DFT results

Crystal & Symmetry & Case & Theory & Remark & Result \\
\hline
ruthenium metal & P63/mmc & S adatom on the (0001) surface, unreconstructed vicinal (01-19), close-packed A step (square microfacet), alternating A/B steps, avg. terrace width 10.5 Å, S site: fcc (mid-terrace), coordination: 3 Ru (terrace), 1 S/8.1 Å of step & PBEsol & converged only to about 0.04 eV & change in the work function from the clean surface's 0.03 eV \\
amorphous 1:3:6 indium-gallium-zinc oxide & - & O atom (neighbours Zn at 1.90 Å (which has 4 O), Zn at 1.93 Å (3 O), Zn at 1.98 Å (2 O); 2.61 Å from the defect) at an O vacancy with one H 2.9 Å away (charge -1; as H on metal; the missing O was bonded to 1 Ga and 3 Zn; the metals nearest to the vacant site are Zn at 1.7 Å, Ga at 1.7 Å, Zn at 1.7 Å, Zn at 2.6 Å and Zn at 2.9 Å) & r²SCAN ΔSCF & not checked against measurements; a learned potential made the glass; metals trap two of the electrons, and in HSE06 such forms are almost never as stable as charge +1; without the cell's charged background, about 0.2 eV higher per unit of positive charge & core-level O 1s binding-energy shift (relative to its element's mean in the defect-free film) -1.09 eV \\
InGaZnO4 (amorphous, quench rate = 3 K/ps) & - & O atom (of those within 4 Å) whose 1s level changes most at an O vacancy holding one H (charge +1) & LAK ΔSCF on r²SCAN geometries & not checked against measurements; a learned potential made the glass; without the cell's charged background, about 0.2 eV higher per unit of positive charge; some sites include a lasting rearrangement of the glass & core-level O 1s binding-energy shift (relative to its element's mean in the defect-free film, mean over 24 sites) -0.04 eV; core-level O 1s binding-energy shift (relative to its element's mean in the defect-free film, lowest of 24 sites) -1.21 eV; core-level O 1s binding-energy shift (relative to its element's mean in the defect-free film, highest of 24 sites) 0.92 eV; core-level O 1s binding-energy shift (relative to its element's mean in the defect-free film, mean over the 4 sites where it's bonded to 1 In and 2 Ga) 0.37 eV; core-level O 1s binding-energy shift (relative to its element's mean in the defect-free film, mean over the 3 sites where it's bonded to 1 In, 1 Ga and 1 Zn) -0.27 eV \\
MFM capacitor at 0 V (ferroelectric: Pca21 Hf0.5Zr0.5O2 (001), both electrodes: Si-terminated CoSi2 (001)) & - & 8 cation planes thick, ordered alloy, fluorite-type CoSi2 strained to fit the film, abrupt single-domain model, polarization counted from cubic fluorite, with 1/2 O added and 1/2 H added for each outermost cation at its top interface, polarized toward the top interface & PBEsol on r²SCAN+rVV10 geometries & not checked against measurements; the electrode is strained by up to 5.1%; an electrode reconstructed & out-of-plane electric field in the film (negative if it opposes the polarization) -4.5 MV/cm \\
tungsten & Im-3m & freestanding 1.12-nm-thick (110)-oriented thin film, 5 atomic layers thick, top surface covered by an ordered fluorine overlayer at 7 atoms nm⁻², T = 300 K, current ∥ [1-1-1] & PBEsol + non-self-consistent spin-orbit coupling on rescaled r²SCAN geometries & not checked against measurements & ballistic conductance per width (Fermi level shifted by -0.2 eV) 12.6 G₀/nm; ballistic conductance per width (Fermi level shifted by -0.1 eV) 12.7 G₀/nm; ballistic conductance per width (Fermi level shifted by +0.1 eV) 13.4 G₀/nm; ballistic conductance per width (Fermi level shifted by +0.2 eV) 14.7 G₀/nm \\
gas-phase reaction H2O + SiCl(OSiH3)3 → HCl + Si(OH)(OSiH3)3 & - & second reactant: a molecular model of a chloride; surface modeled: silica & transition-state theory with Eckart tunneling on ωB97M-V//ωB97X-D3(BJ) & not checked against measurements & log10 of the reaction probability per collision (100 °C, high-pressure limit) -15.4; log10 of the reaction probability per collision (200 °C, high-pressure limit) -13.3; log10 of the reaction probability per collision (300 °C, high-pressure limit) -11.8; log10 of the reaction probability per collision (400 °C, high-pressure limit) -10.8 \\
HfO2 & Pca21 & Sc on Hf's site next to Ta on Hf's site, charge -1, spin 1/2, about C1 symmetry, nucleus: Sc with 7 O at 2.12 to 2.34 Å, part of the defect, 3.67 Å from the atom with the most spin & PBEsol on HSE06 geometries & the electron may be partly the host's own & net spin on the atom (in its Voronoi cell) 0.002 electrons \\
Si2N2O & Cmc21 & Al migration by the interstitial mechanism, path: the lowest for long-range travel along one line, charge +3 & HSE06 & not checked against measurements & migration barrier 0.73 eV; migration volume (positive if pressure raises the barrier) 13.9 Å³; slope of the migration barrier with tensile biaxial strain in the (001) plane -170 meV/%; slope of the migration barrier with tensile strain under uniaxial stress along [100] 74 meV/% \\
amorphous Ga-Zn oxide (Ga:Zn = 2:1) & - & Ga atom (bonded to 5 O; 3.50 Å from the defect) at an O vacancy holding one H (charge -1; as H on metal; the missing O was bonded to 2 Ga and 2 Zn; nearest metals Ga at 1.6 Å, Ga at 2.1 Å, Zn at 2.4 Å, Zn at 3.3 Å and Zn at 3.4 Å) & HSE06 on r²SCAN geometries & such values missed their lab check; a learned potential made the glass; metals trap two of the electrons; includes a lasting rearrangement of the glass; the sign means little, as η is near 1 & quadrupole coupling C_Q of ⁷¹Ga -11.8 MHz \\
molybdenum disilicide & I4/mmm & solute Mg atoms, element-rich limits at μ_i = μ_i(pure element) or where a vacancy formation energy reaches zero, other compounds neglected & r2SCAN & not checked against measurements; may not be converged with the cell's size; this route is in doubt & equilibrium activation energy of diffusion as an interstitial, from its most stable site (Mo-rich) 7.21 eV; equilibrium activation energy of diffusion as an interstitial, from its most stable site (Si-rich) 6.50 eV \\
SnO & P4/nmm & litharge structure, in tension along [001], other stresses relaxed & r²SCAN+rVV10 & - & volume change (at 1% tensile strain) 0.9 %; volume change (at 2.5% tensile strain) 2.2 %; volume change (at 5% tensile strain) 4.4 %; volume change (at 5.6% tensile strain) 4.9 %; volume change (at 6.2% tensile strain) 5.5 %; volume change (at 7.5% tensile strain) 6.6 % \\
[La(HO2)2(OH)(H2O)3](aq) & - & roughly dodecahedral, singlet, ligand bound by 2 O and 2 OH, protonated at coordinated O ×2; ligand, in any protonation state: peroxide & B3LYP-D4/C-PCM with 12 explicit outer waters & - & mean bond length from La to the ligand's O 2.471 Å; mean bond length from La to the ligand's OH 2.634 Å; mean bond length from La to hydroxide 2.479 Å; mean bond length from La to water 2.680 Å; number of hydrogen bonds donated to the outer waters 8; number of hydrogen bonds accepted from the outer waters 7 \\